At the r²SCAN level, Cs2Na3InO4 in Ibam, No. 72 shows a ΔHf of -1.49 eV atom⁻¹.
According to GGA-PBEsol, a neutral Si monovacancy (V(Si)) in Li2SiO3 (lithium metasilicate) in C2221, No. 20 (silicon-rich environment) has a formation energy E_f of 11.65 eV.
According to r²SCAN, KBa2PdH5 in I4/mcm, No. 140 has a magnetization M of 0.00 μB/atom.
According to r²SCAN+rVV10, the (001) surface of LaNiGe in P4/nmm (no spin) has a workfunction of 2.23 eV.
According to r²SCAN, CuPdO2 in Pmmm, No. 47 has a magnetization M of 0.00 μB/atom.
At the RPBE level, the HfReSi2(110) surface in Pbam, No. 55 shows a N adsorption energy (RPBE) of -1.71 eV, an O adsorption energy (RPBE) of -1.90 eV and a ΔE_N* − ΔE_O* (RPBE) of 0.20 eV.
At the r²SCAN level, the filled skutterudite PrFe4P12(110) surface (NSP calculation) shows a surface energy σ of 1.62 J/m².
At the r²SCAN+D4 level, BiZnO2Cl in P4/nmm, No. 129 shows a maximum atomic magnetic moment μ_max of 0.05 μB, a saturation magnetization of 0.01 T and an absolute DOS spin polarization at EF of 66 %.
At the r²SCAN level, LiTiO(PO4) (lithium titanyl phosphate) in P-1, No. 2 shows a separation between the self-trapped electron level and the bottom of the conduction band of 1.72 eV, an EST (electron) of 0.76 eV and an E_CBM − E_level for an electron self-trapped on titanium of 1.72 eV.
At the r²SCAN level, the Ac4Sb3(211) surface in I-43d, No. 220 shows a surface energy σ of 0.76 J/m².
According to r²SCAN+D4, ThNAt in P4/nmm has a ΔHf of -1.94 eV atom⁻¹.
According to a learned potential, on slabs that it relaxed and DFT didn't, Pr4Zn2P2O5 in R-3m has an area-weighted surface energy of the Wulff shape (MLIP-relaxed slabs, no DFT relaxation) of 0.94 J/m², an area fraction of the dominant facet family in the Wulff shape (MLIP-relaxed slabs, no DFT relaxation) of 42 %, a flatness of the equilibrium crystal shape from slabs relaxed with a machine-learning potential rather than DFT of 1.83, an elongation of the equilibrium crystal shape from slabs relaxed with a machine-learned potential rather than DFT of 1 and a Wulff shape sphericity (MLIP-relaxed slabs, no DFT relaxation) of 0.85.